Simulation summary

Crystal & Space group & System & Method & Remark & Result \\
\hline
tetragonal ZrPdIn2 & P4/mmm, no. 123 & - & rev-vdW-DF2 & - & lowest optical phonon at the zone centre (negative if imaginary) 94.75 cm⁻¹ \\
hexagonal F & P63/m, no. 176 & at 4 GPa & rVV10 & - & lowest optical phonon at the zone centre (negative if imaginary) -98.90 cm⁻¹ \\
Cs2PbClBr5 & I4mm & - & r2SCAN & - & lowest optical phonon at the zone centre (negative if imaginary) 26.72 cm⁻¹ \\
rhombohedral In3Al2PAs4 & R3m, no. 160 & - & PBEsol & - & lowest optical phonon at the zone centre (negative if imaginary) 33.18 cm⁻¹; mean lattice thermal conductivity at 300 K 16.99 W/(m K); lattice thermal conductivity across the c axis at 300 K 19.88 W/(m K); mean lattice thermal conductivity at 300 K with a single isotope of each element 17.01 W/(m K) \\
tetragonal RhNiHg2 & P4/mmm, no. 123 & - & r2SCAN & - & lowest optical phonon at the zone centre (negative if imaginary) 42.85 cm⁻¹ \\
monoclinic BiSAt & P21/m, no. 11 & +1.5% uniaxial strain along [100] & HSE06+D3(BJ) & - & lowest optical phonon at the zone centre (negative if imaginary) 40.77 cm⁻¹ \\
trigonal Ga2Al4P5As & P3m1, no. 156 & - & r2SCAN & - & lowest optical phonon at the zone centre (negative if imaginary) 53.71 cm⁻¹; mean electronic relative permittivity 8.161; long-wavelength refractive index (mean over directions) 2.857; birefringence (extraordinary less ordinary index) -0.007 \\
TiMoGeC3 & P3m1 & -0.8% biaxial strain in the (0001) plane & r2SCAN & - & lowest optical phonon at the zone centre (negative if imaginary) 63.74 cm⁻¹ \\
tetragonal Rh2ZnAl & P4/mmm, no. 123 & - & r2SCAN & - & lowest optical phonon at the zone centre (negative if imaginary) 140.5 cm⁻¹ \\
Cd2SnO4 & Pbam & - & r2SCAN & - & lowest optical phonon at the zone centre (negative if imaginary) 76.91 cm⁻¹; mean lattice thermal conductivity at 300 K 6.993 W/(m K); mean lattice thermal conductivity at 300 K with a single isotope of each element 7.069 W/(m K) \\
cubic RhPdCuAl & F-43m, no. 216 & at 3 GPa & SOGGA & - & lowest optical phonon at the zone centre (negative if imaginary) 188.5 cm⁻¹ \\
Ba4BiCl5 & Immm & - & r2SCAN+D3(BJ)-ATM & - & lowest optical phonon at the zone centre (negative if imaginary) 35.10 cm⁻¹; mean electronic relative permittivity 3.916; long-wavelength refractive index (mean over directions) 1.979 \\
cubic Mn2CoIn & F-43m, no. 216 & -1.5% biaxial strain in the (111) plane, other dimensions held & CHGNet 0.3.0 (machine-learned potential) & not the ground state & lowest optical phonon at the zone centre (negative if imaginary) 139.0 cm⁻¹ \\
trigonal LaSnSbS6 & P312, no. 149 & - & MACE-MPA-0 (machine-learned potential) & - & lowest optical phonon at the zone centre (negative if imaginary) 37.14 cm⁻¹ \\
PtTe & R-3m & +1.6% biaxial strain in the (0001) plane, other dimensions held & optB88-vdW & - & lowest optical phonon at the zone centre (negative if imaginary) 81.77 cm⁻¹ \\
trigonal LaGeTaO6 & P-31c, no. 163 & - & MACE-MPA-0 (machine-learned potential) & - & lowest optical phonon at the zone centre (negative if imaginary) 71.34 cm⁻¹ \\